DFT results

According to HSE06 + SOC, electrons in Na2BaMg(PO4)2 (P-3) has a Seebeck coefficient at 600 K (doping 1e+18 per cm³) of -484 μV/K, a Seebeck coefficient at 600 K (doping 1e+19 per cm³) of -288 μV/K and a Seebeck coefficient at 600 K (doping 1e+20 per cm³) of -116 μV/K.
At the r2SCAN + SOC level, mobile holes (h⁺) in Sr7H12Cl2 (P-6) shows a Seebeck coefficient at 600 K (doping 1e+18 per cm³) of 788 μV/K, a Seebeck coefficient at 600 K (doping 1e+19 per cm³) of 590 μV/K, a Seebeck coefficient at 600 K (doping 1e+20 per cm³) of 392 μV/K and a Seebeck coefficient at 600 K (doping 1e+21 per cm³) of 194 μV/K.
According to r2SCAN + SOC, mobile holes (h⁺) in TaZrBa2S6 (P2_1/c) (remark: The undoped crystal's own electrons and holes change the coefficient by 10 μV/K or more up to 10²¹ per cm³ at 300 K, up to 10²¹ at 600 K and up to 10²¹ at 900 K, and the second set's often at heavier doping and lower temperature too. Those values, of which some even have their sign reversed, hang on the overlap, and on giving electrons and holes the same relaxation time. r2SCAN can close a real gap. HSE06 gives these bands no gap) has a Seebeck coefficient at 600 K (doping 1e+18 per cm³) of -20 μV/K, a Seebeck coefficient at 600 K (doping 1e+19 per cm³) of -20 μV/K, a Seebeck coefficient at 600 K (doping 1e+20 per cm³) of -21 μV/K and a Seebeck coefficient at 600 K (doping 1e+21 per cm³) of -26 μV/K.
At the r2SCAN + SOC level, mobile holes (h⁺) in C7H4N3OTl (P-1) (remark: The holes are so heavy that they may hop rather than move in bands, which the calculation assumes) shows a Seebeck coefficient at 600 K (doping 1e+18 per cm³) of 726 μV/K, a Seebeck coefficient at 600 K (doping 1e+19 per cm³) of 528 μV/K, a Seebeck coefficient at 600 K (doping 1e+20 per cm³) of 328 μV/K and a Seebeck coefficient at 600 K (doping 1e+21 per cm³) of 121 μV/K.
At the HSE06 + SOC level, n-type conduction in CdCu2GeSeS3 (Cm) shows a Seebeck coefficient at 600 K (doping 1e+18 per cm³) of -354 μV/K, a Seebeck coefficient at 600 K (doping 1e+19 per cm³) of -172 μV/K and a Seebeck coefficient at 600 K (doping 1e+20 per cm³) of -62 μV/K.
According to HSE06 + SOC, n-type conduction in AgAsF6 (R-3) has a Seebeck coefficient at 600 K (doping 1e+18 per cm³) of -522 μV/K, a Seebeck coefficient at 600 K (doping 1e+19 per cm³) of -326 μV/K and a Seebeck coefficient at 600 K (doping 1e+20 per cm³) of -146 μV/K.
According to HSE06 + SOC, holes in K2YF5 (Pnma) (remark: The holes are so heavy that they may hop rather than move in bands, which the calculation assumes) has a Seebeck coefficient at 600 K (doping 1e+18 per cm³) of 835 μV/K, a Seebeck coefficient at 600 K (doping 1e+19 per cm³) of 637 μV/K, a Seebeck coefficient at 600 K (doping 1e+20 per cm³) of 438 μV/K and a Seebeck coefficient at 600 K (doping 1e+21 per cm³) of 239 μV/K.
At the HSE06 + SOC level, mobile holes (h⁺) in MgCa2Si2O7 (P-42_1m) shows a Seebeck coefficient at 600 K (doping 1e+18 per cm³) of 829 μV/K, a Seebeck coefficient at 600 K (doping 1e+19 per cm³) of 631 μV/K, a Seebeck coefficient at 600 K (doping 1e+20 per cm³) of 433 μV/K and a Seebeck coefficient at 600 K (doping 1e+21 per cm³) of 236 μV/K.
At the HSE06 + SOC level, n-type conduction in In4ZnP4S (R3m) shows a Seebeck coefficient at 600 K (doping 1e+18 per cm³) of -312 μV/K, a Seebeck coefficient at 600 K (doping 1e+19 per cm³) of -138 μV/K and a Seebeck coefficient at 600 K (doping 1e+20 per cm³) of -43 μV/K.
At the HSE06 + SOC level, n-type conduction in PtP2O6F2 (P-3) (remark: The electrons are so heavy that they may hop rather than move in bands, which the calculation assumes) shows a Seebeck coefficient at 600 K (doping 1e+18 per cm³) of -875 μV/K, a Seebeck coefficient at 600 K (doping 1e+19 per cm³) of -677 μV/K, a Seebeck coefficient at 600 K (doping 1e+20 per cm³) of -478 μV/K and a Seebeck coefficient at 600 K (doping 1e+21 per cm³) of -279 μV/K.
According to HSE06 + SOC, electrons in LiN3 (C2/m) has a Seebeck coefficient at 600 K (doping 1e+18 per cm³) of -708 μV/K, a Seebeck coefficient at 600 K (doping 1e+19 per cm³) of -511 μV/K, a Seebeck coefficient at 600 K (doping 1e+20 per cm³) of -318 μV/K and a Seebeck coefficient at 600 K (doping 1e+21 per cm³) of -161 μV/K.
According to r2SCAN + SOC, holes in K2ZnSb(SH)S3 (P-1) has a Seebeck coefficient at 600 K (doping 1e+18 per cm³) of 751 μV/K, a Seebeck coefficient at 600 K (doping 1e+19 per cm³) of 553 μV/K, a Seebeck coefficient at 600 K (doping 1e+20 per cm³) of 355 μV/K and a Seebeck coefficient at 600 K (doping 1e+21 per cm³) of 158 μV/K.
According to HSE06 + SOC, electrons in ZnInGaTe2Se2 (P1) has a Seebeck coefficient at 600 K (doping 1e+18 per cm³) of -368 μV/K, a Seebeck coefficient at 600 K (doping 1e+19 per cm³) of -190 μV/K and a Seebeck coefficient at 600 K (doping 1e+20 per cm³) of -105 μV/K.
At the r2SCAN + SOC level, electrons in Ca6PtO8 (Fm-3m) shows a Seebeck coefficient at 600 K (doping 1e+18 per cm³) of -652 μV/K, a Seebeck coefficient at 600 K (doping 1e+19 per cm³) of -454 μV/K, a Seebeck coefficient at 600 K (doping 1e+20 per cm³) of -260 μV/K and a Seebeck coefficient at 600 K (doping 1e+21 per cm³) of -94 μV/K.
According to HSE06 + SOC, mobile holes (h⁺) in La2S3 (Pnma) has a Seebeck coefficient at 600 K (doping 1e+18 per cm³) of 679 μV/K, a Seebeck coefficient at 600 K (doping 1e+19 per cm³) of 481 μV/K, a Seebeck coefficient at 600 K (doping 1e+20 per cm³) of 291 μV/K and a Seebeck coefficient at 600 K (doping 1e+21 per cm³) of 123 μV/K.
According to r2SCAN + SOC, mobile holes (h⁺) in Cu9SbAs2S12 (I-42m) (remark: The undoped crystal's own electrons and holes change the coefficient by 10 μV/K or more up to 10²⁰ per cm³ at 300 K, up to 10²⁰ at 600 K and up to 10²¹ at 900 K, and the second set's often at heavier doping and lower temperature too. Those values hang on the overlap, and on giving electrons and holes the same relaxation time. r2SCAN can close a real gap. HSE06 gives these bands a gap of 0.62 eV) has a Seebeck coefficient at 600 K (doping 1e+18 per cm³) of 33 μV/K, a Seebeck coefficient at 600 K (doping 1e+19 per cm³) of 37 μV/K, a Seebeck coefficient at 600 K (doping 1e+20 per cm³) of 71 μV/K and a Seebeck coefficient at 600 K (doping 1e+21 per cm³) of 101 μV/K.
At the HSE06 + SOC level, mobile holes (h⁺) in PdMgTeO6 (P-31c) shows a Seebeck coefficient at 600 K (doping 1e+18 per cm³) of 828 μV/K, a Seebeck coefficient at 600 K (doping 1e+19 per cm³) of 630 μV/K, a Seebeck coefficient at 600 K (doping 1e+20 per cm³) of 431 μV/K and a Seebeck coefficient at 600 K (doping 1e+21 per cm³) of 231 μV/K.
According to HSE06 + SOC, mobile holes (h⁺) in PtAsP (P2_13) has a Seebeck coefficient at 600 K (doping 1e+18 per cm³) of 607 μV/K, a Seebeck coefficient at 600 K (doping 1e+19 per cm³) of 410 μV/K, a Seebeck coefficient at 600 K (doping 1e+20 per cm³) of 224 μV/K and a Seebeck coefficient at 600 K (doping 1e+21 per cm³) of 78 μV/K.
At the HSE06 + SOC level, electrons in Cd5SeS4 (R3m) shows a Seebeck coefficient at 600 K (doping 1e+18 per cm³) of -351 μV/K, a Seebeck coefficient at 600 K (doping 1e+19 per cm³) of -168 μV/K and a Seebeck coefficient at 600 K (doping 1e+20 per cm³) of -53 μV/K.
According to HSE06 + SOC, holes in C3H3KO3 (P21/c) (remark: The holes are so heavy that they may hop rather than move in bands, which the calculation assumes) has a Seebeck coefficient at 600 K (doping 1e+18 per cm³) of 801 μV/K, a Seebeck coefficient at 600 K (doping 1e+19 per cm³) of 602 μV/K, a Seebeck coefficient at 600 K (doping 1e+20 per cm³) of 404 μV/K and a Seebeck coefficient at 600 K (doping 1e+21 per cm³) of 202 μV/K.
At the HSE06 + SOC level, n-type conduction in GaAgOS (P2_1/c) shows a Seebeck coefficient at 600 K (doping 1e+18 per cm³) of -433 μV/K, a Seebeck coefficient at 600 K (doping 1e+19 per cm³) of -242 μV/K and a Seebeck coefficient at 600 K (doping 1e+20 per cm³) of -87 μV/K.
At the HSE06 + SOC level, n-type conduction in alpha-GaPO4 shows a Seebeck coefficient at 600 K (doping 1e+18 per cm³) of -494 μV/K, a Seebeck coefficient at 600 K (doping 1e+19 per cm³) of -298 μV/K and a Seebeck coefficient at 600 K (doping 1e+20 per cm³) of -125 μV/K.
At the HSE06 + SOC level, mobile holes (h⁺) in ZrSrGe2O7 (C2) shows a Seebeck coefficient at 600 K (doping 1e+18 per cm³) of 775 μV/K, a Seebeck coefficient at 600 K (doping 1e+19 per cm³) of 577 μV/K, a Seebeck coefficient at 600 K (doping 1e+20 per cm³) of 380 μV/K and a Seebeck coefficient at 600 K (doping 1e+21 per cm³) of 190 μV/K.
At the HSE06 + SOC level, electrons in W2SeS3 (Pm) shows a Seebeck coefficient at 600 K (doping 1e+18 per cm³) of -621 μV/K, a Seebeck coefficient at 600 K (doping 1e+19 per cm³) of -424 μV/K, a Seebeck coefficient at 600 K (doping 1e+20 per cm³) of -240 μV/K and a Seebeck coefficient at 600 K (doping 1e+21 per cm³) of -114 μV/K.